Simulation summary

Formula, Symmetry, Theory, Saturation magnetic polarisation Js [T], Spin polarization at the Fermi level [%]
Ce4Ga2O4S5, P1, r2SCAN, 0.083, 100